First-principles data

Li5AsH2 (space group Cmmm) / r2SCAN+rVV10 / compression modulus 34 GPa